Computed values

Crystal & Case & Functional & Remark & Adsorption energy prior to reaction, negative for binding [eV] & Reaction energy after desorption of the gaseous product, relative to the separated reactants [eV] & Energy change from separated reactants to products still adsorbed on the surface [eV] & Energy of desorption of the gaseous product [eV] \\
\hline
α-cristobalite SiO$_{2}$(101) with single silanols (one OH per surface Si) at 4.9 per nm² & reaction Hf-O-H* + SiMe3(NMe2) → Hf-O-SiMe3* + HNMe2 (next cycle's ligand exchange; following O-H* + HfCl4 → O-HfCl3* + HCl and then O-HfCl3* + H2O → O-HfCl2(OH)* + HCl and then O-HfCl2(OH)* + H2O → O-HfCl(OH)2* + HCl and then O-HfCl(OH)2* + H2O → O-Hf(OH)3* + HCl; the grafted Hf is bonded to one O and one OH of the surface), A = 1.63 nm² per surface cell & rev-vdW-DF2//r2SCAN+rVV10 & not checked against measurements & -0.83 & -0.98 & -1.23 & 0.24 \\